r2SCAN gives InNbO2F (P4mm) a mass density of 6.05 g/cm³, an atomization energy per atom of 5.26 eV per atom and a total density of states (TDOS) at E$_{F}$ of 0.20 per eV per atom.
r²SCANh predicts that K2CdSiTe2Se2 (Fmm2) has a calculated energy gap of 2.5 eV.
r²SCAN+DMFT at 600 K with a fixed double counting gives Co7As (P-6m2) (double counting: fixed, bands: r2scan, kelvin: 600) a relative change in ρ at one-tenth of the assumed scattering rate of 38 %, a thermoelectric power factor S²σ of the paramagnetic phase at 600 K from DMFT of 0.0 μW/(cm K²) and a κ$_{e}$(600 K) from paramagnetic DMFT of 21.9 W/(m K).
r2SCAN predicts that Ca2FePdH6 (P4/mmm) has a mass density of 4.37 g/cm³, an energy relative to competing phases of 93 meV atom⁻¹, an atomization energy per atom of 3.17 eV per atom and a total density of states (TDOS) at E$_{F}$ of 0.08 per eV per atom.
r²SCAN+U gives Ag$_{4}$Ni$_{3}$O$_{8}$ (C2/m) a modulus of rigidity (G) of 42 GPa and a modulus of elasticity in tension of 114 GPa.
PBEsol gives Zr$_{3}$B$_{4}$C (R$\bar{3}$m) a net magnetization of 0.0 μB/atom.
r²SCAN+rVV10 gives the (101) surface of Ta4As3 (C2/m) a WF of 4.2 eV.
r2SCAN predicts that Na$_{2}$TaWO$_{6}$ (R$\bar{3}$) has a B$_{0}$ of 147 GPa.